Computed values

formula & space group & method & plasma energy in r2SCAN, with any correction for spin-orbit coupling [eV] \\
\hline
TaMo8 & I4/mmm & the bands' velocities (r2SCAN, with PBEsol's spin-orbit correction) & 7.01 \\
Ta$_{7}$BaO$_{9}$ & P4/mmm & the bands' velocities (r2SCAN, with PBEsol's spin-orbit correction) & 2.79 \\
dihafnium silicide (Hf$_{2}$Si) & I4/mcm & the bands' velocities (r2SCAN, with PBEsol's spin-orbit correction) & 3.47 \\
Hf$_{2}$ScN$_{2}$ & Immm & the bands' velocities (r2SCAN, with PBEsol's spin-orbit correction) & 4.27 \\